Simulation summary

Calculations on Ge4Te3S [P2/c] with r²SCAN + SOC (remark: The undoped crystal's own electrons and holes change the coefficient by 10 μV/K or more up to 10¹⁸ per cm³ at 600 K and up to 10¹⁹ at 900 K, and the second set's often at heavier doping and lower temperature too. Those values hang on the gap, and on giving electrons and holes the same relaxation time. r2SCAN usually makes a gap too narrow. HSE06 gives these bands a gap of 0.65 eV) yield a undoped Seebeck coefficient (third, 300 K) of 331 μV/K, a undoped Seebeck coefficient (third, 600 K) of 176 μV/K and a undoped Seebeck coefficient (third, 900 K) of 101 μV/K. Calculations on cubic ordered GaAs0.75P0.25 [P-43m] with r²SCAN + SOC yield a undoped Seebeck coefficient (900 K) of -405 μV/K. Calculations on orthorhombic BaYAgSe2S [Cmcm] with r²SCAN + SOC yield a undoped Seebeck coefficient (900 K) of -216 μV/K. Calculations on orthorhombic PtGeS [Pca2_1] with r²SCAN + SOC (remark: The undoped crystal's own electrons and holes change the coefficient by 10 μV/K or more up to 10¹⁸ per cm³ at 900 K, and the second set's often at heavier doping and lower temperature too. Those values hang on the gap, and on giving electrons and holes the same relaxation time. r2SCAN usually makes a gap too narrow. HSE06 gives these bands a gap of 1.39 eV) yield a undoped Seebeck coefficient (600 K) of -273 μV/K and a undoped Seebeck coefficient (900 K) of -174 μV/K. With HSE06 + SOC, we obtain for rhombohedral As2SeS2 [R-3m] a undoped Seebeck coefficient (a, 600 K) of -439 μV/K, a undoped Seebeck coefficient (a, 900 K) of -262 μV/K, a undoped Seebeck coefficient (c, 600 K) of 866 μV/K and a undoped Seebeck coefficient (c, 900 K) of 426 μV/K. Calculations on ReO3-type uranium(VI) oxide with r²SCAN + SOC (remark: The undoped crystal's own electrons and holes change the coefficient by 10 μV/K or more up to 10¹⁸ per cm³ at 900 K, and the second set's often at heavier doping and lower temperature too. Those values hang on the gap, and on giving electrons and holes the same relaxation time. r2SCAN usually makes a gap too narrow. HSE06 gives these bands a gap of 2.39 eV) yield a undoped Seebeck coefficient (600 K) of 711 μV/K and a undoped Seebeck coefficient (900 K) of 529 μV/K. Calculations on orthorhombic holmium tritelluride [Cmcm] with r²SCAN + SOC (remark: The undoped crystal's own electrons and holes change the coefficient by 10 μV/K or more up to 10²¹ per cm³ at 300 K, up to 10²¹ at 600 K and up to 10²¹ at 900 K, and the second set's often at heavier doping and lower temperature too. Those values, of which some even have their sign reversed, hang on the overlap, and on giving electrons and holes the same relaxation time. r2SCAN can close a real gap) yield a undoped Seebeck coefficient (300 K) of -4 μV/K, a undoped Seebeck coefficient (600 K) of -6 μV/K and a undoped Seebeck coefficient (900 K) of -9 μV/K. Calculations on orthorhombic tin(II) sulfide [Pnma] with HSE06 + SOC yield a undoped Seebeck coefficient (a, 600 K) of -844 μV/K, a undoped Seebeck coefficient (a, 900 K) of -645 μV/K, a undoped Seebeck coefficient (b, 600 K) of -217 μV/K, a undoped Seebeck coefficient (b, 900 K) of -94 μV/K, a undoped Seebeck coefficient (c, 600 K) of -382 μV/K and a undoped Seebeck coefficient (c, 900 K) of -282 μV/K.